DFT results

- Ti2AuC (Cmcm, no. 63): DFT-r2SCAN small-sphere absorption in water over the 400–700 nm range 15 μm²/μm³, small-sphere absorption in water over the 700–1350 nm range 5.4 μm²/μm³
- Ag2MgAlS4 (I-4): DFT-r2SCAN mean Ag Bader volume 21.5 Å^3, mean Mg Bader volume 6.4 Å^3, mean Al Bader volume 5.2 Å^3, mean S Bader volume 30.6 Å^3
- La2AgAl3 (Cm): DFT-r2SCAN ε″ (interband, 0.5 eV) 54, ε″ (interband, 0.75 eV) 51, ε″ (interband, 1 eV) 37, ε″ (interband, 1.25 eV) 34, ε″ (interband, 1.5 eV) 28, ε″ (interband, 2 eV) 23
- Sb2Se (C2/m, no. 12): r²SCAN+rVV10 worst-axis ρ_0λ 28.8 ×10⁻¹⁶ Ω m²
- C10H13N3O6 (P1): r²SCAN+rVV10 energy spacing of the two uppermost valence bands 0.09 eV
- CaLa2HfO6 (P21/c): DFT-r2SCAN CBM effective mass 3.10 m0
- ZnCl6 (P-1): r²SCAN+rVV10 shifted to the HSE06 gap zero-frequency electronic refractive index 1.95, high-frequency dielectric constant ε_∞ 3.82, real part of the complex refractive index at 589 nm 2.02, long-wavelength Δn 0.690, refractive-index anisotropy at 589 nm 0.808, direct optical absorption onset E_onset at 1 μm⁻¹ 3.82 eV
- C24H37AuCl4O10 (P-1, no. 2): r²SCAN+rVV10 E_above_hull 211 meV/atom, cohesive energy E_c 4.42 eV per atom, calculated density 1.95 g/cm^3, formation energy with SOC -0.359 eV per atom
- N4I (Pna21): r²SCAN+rVV10 mean N Bader volume 19.3 Å^3, mean I Bader volume 47.4 Å^3
- Ca2LaGaO (P4/mmm): DFT-r2SCAN solar absorptance of an opaque sample 55 %, light transmittance τ_v of a 10 nm layer 32 %, spectral extent of optical hyperbolicity 0.00 eV, average interband ε₂ between 800 and 2500 nm 18
- C11H16ClNO3 (P-1, no. 2): r²SCAN+rVV10 absolute value of the nuclear quadrupole coupling constant of chlorine 4.67 MHz, position of the highest-frequency peak in the chlorine NQR spectrum 2.65 MHz
- CaCuO2 (Cmmm, no. 65): r²SCAN+U mean Ca Bader volume 10.9 Å^3, mean Cu Bader volume 11.0 Å^3, mean O Bader volume 13.0 Å^3